Computed values

| Crystal | Space group | Case | Method | Remark | Result |
|---|---|---|---|---|---|
| cubic lead diselenide (PbSe2) | Pa-3, cubic | +1.2% biaxial strain in the (111) plane | DFT (LDA) | - | calculated Eg 0.33 eV |
| trigonal Y2HfP3 | P-3m1, trigonal | - | BEEF-vdW | - | enthalpy of formation -1.52 eV atom⁻¹ |
| orthorhombic cobalt digermanide (CoGe2) | Pnnm, orthorhombic | - | DFT-PBEsol | - | enthalpy of formation -0.13 eV atom⁻¹ |
| monoclinic CdPO2Cl | P2_1/m, monoclinic | - | DFT (r2SCAN) | without LO-TO splitting | highest Γ-point phonon frequency 842 cm⁻¹ |
| trigonal LaIrPoO6 | P312, trigonal | - | PET-MAD-S 1.6 (machine-learned potential) | - | Hill shear modulus 39.35 GPa; polycrystalline Young's modulus (Hill) 106.1 GPa; C11 208.9 GPa; C12 124.5 GPa; C13 89.93 GPa; C33 110.8 GPa |
| hexagonal molybdenum triselenide (MoSe3) | P6_322, hexagonal | - | DFT (r2SCAN) | doubtful: the cell's symmetry or starting geometry may have kept it from a lower structure | density of states within about 0.2 eV of the Fermi energy 0.649 states/eV per atom |
| cubic AuCu4Ag | F-43m, cubic | on the lattice of AuCu4In | DFT-PBEsol | without LO-TO splitting | highest Γ-point phonon frequency 314 cm⁻¹ |
| cubic ScZrRhCu | F-43m, cubic | +2.25% biaxial strain in the (001) plane | LDA+SOC | - | density of states within about 0.2 eV of the Fermi energy 0.791 states/eV per atom; ⟨vF⟩ 3.666 10⁵ m/s |
| tetragonal Cs2AgF5 | P4/mmm, tetragonal | - | hybrid DFT (HSE06) | doubtful | hole effective mass (harmonic mean over directions) 1.421 m₀ |
| rhombohedral CaMnSi2O6 | R-3, rhombohedral | -3% uniaxial strain along [11-20] | PBEsol+SOC | - | maximum spin magnetic moment on a single atom 4.498 μ_B; largest single-atom μ_orb (magnitude) 0.000 μ_B |
| GaAl2N2P | P21 | - | DFT (r2SCAN) | - | mean bond length between the P site and its 4 nearest neighbours 2.332 Å |
| trigonal RaPbSeO6 | P312, trigonal | on the lattice of RaPbTeO6 | HISS | - | calculated minimum direct energy gap 3.117 eV |
| orthorhombic HgZn4S3Te2 | Imm2, orthorhombic | - | DFT-PBEsol | doubtful: the gap is so narrow that the bands may be inverted | hole effective mass (harmonic mean over directions) 0.464 m₀ |
| rhombohedral VFe4AlGe2 | R-3m, rhombohedral | - | DFT-PBEsol | without LO-TO splitting | highest Γ-point phonon frequency 358 cm⁻¹ |
| tetragonal magnesium boron nitride (Mg3BN3) | P4/mmm, tetragonal | -1% biaxial strain in the (001) plane | hybrid DFT (HSE06) | - | calculated minimum direct energy gap 1.605 eV |
| orthorhombic Sc2Ag2AlGa | Amm2, orthorhombic | - | MACE-MPA-0 (machine-learned potential) | - | atomic volume 19.0 A^3/atom |
| tetragonal MnZnS2 | P-4m2, tetragonal | on the lattice of MnZnSe2 | r²SCAN+rVV10 | - | mean distance to the closest neighbouring atom 2.418 Å; mean bond length between the S site and its 4 nearest neighbours 2.418 Å |
| rhombohedral CaMgPH | R-3m, rhombohedral | - | SevenNet-l3i5 (machine-learned potential) | - | enthalpy of formation -0.80 eV atom⁻¹ |
| AlIrF6 | R-3 | - | PET-OMAD-S (machine-learned potential) | - | polycrystalline shear wave velocity 2.469 km s⁻¹; Debye temperature ΘD from the average sound velocity 356.7 K |
| GaAl2P2Sb | Imm2 | on the lattice of GaAl2P2As | evGW0@r²SCAN | - | calculated Eg 1.62 eV |
| rhombohedral H3SBr | R3m, rhombohedral | +1.5% uniaxial strain along [1-100] | HSE06+D3 | - | lowest zone-center optical phonon frequency (negative if imaginary) 106.1 cm⁻¹ |
| cubic LuCu2 | Fd-3m, cubic | - | WC | - | atomic volume 15.6 A^3/atom |
| cubic CsKBr2 | Fm-3m, cubic | - | DFT (LDA) | - | total (electronic + ionic) dielectric constant 8.4 |
| In2Ge2Ga2Te5Se | Amm2 | - | DFT-PBEsol | - | volumetric mass density 6.563 g/cm3; mean distance to the closest neighbouring atom 2.857 Å; lattice parameter along the a axis 5.931 Å; b lattice parameter 5.916 Å; lattice parameter c 17.76 Å; average distance d_avg from Te to the 5 nearest atoms 2.955 Å |
| Ge5Si3 | Pm | +2.4% biaxial strain in the (001) plane | DFT (r2SCAN) | - | first-shell Si bond distance (max.) 2.468 Å; perpendicular strain ε⊥ along the (001) normal -0.865 % |
| Cu2PbSe2Te | Imm2 | - | DFT (LDA) | - | density of states within about 0.2 eV of the Fermi energy 0.612 states/eV per atom |
| tetragonal Au2AgCu2Sn | P-4m2, tetragonal | - | DFT (r2SCAN) | - | enthalpy of formation 0.15 eV atom⁻¹ |
| rhombohedral CuSnTe2 | R-3m, rhombohedral | - | DFT-PBEsol | - | (ρλ)_avg over directions 13.59 10⁻¹⁶ Ω m²; (ρλ)_ab 13.78 10⁻¹⁶ Ω m²; c-axis resistivity–mean free path product 13.24 10⁻¹⁶ Ω m²; Voigt-Reuss-Hill Poisson ratio ν_VRH 0.322; polycrystalline longitudinal sound velocity 3.694 km s⁻¹; polycrystalline shear wave velocity 1.895 km s⁻¹ |
| trigonal Zn8SeTe7 | P3m1, trigonal | - | DFT (r2SCAN) | - | enthalpy of formation -0.58 eV atom⁻¹ |
| tetragonal Ni2CuIn | P4/mmm, tetragonal | - | DFT (LDA) | - | enthalpy of formation -0.11 eV atom⁻¹ |
| TiAl3-type TaPd3 | - | +3.6% uniaxial strain along [100], other dimensions held | DFT-PBEsol | - | density of states within about 0.2 eV of the Fermi energy 0.378 states/eV per atom; ⟨vF⟩ 5.113 10⁵ m/s; strain-induced change in total energy 18.44 meV/atom; uniaxial stress σ (positive in tension) 10.51 GPa |
| orthorhombic Mg2Zn2S3Te | Amm2, orthorhombic | -3.6% uniaxial strain along [010], other dimensions held | DFT (r2SCAN) | - | lowest zone-center optical phonon frequency (negative if imaginary) 47.44 cm⁻¹; average electronic part of the relative permittivity 5.087; long-wavelength refractive index n∞ averaged over polarisation directions 2.255 |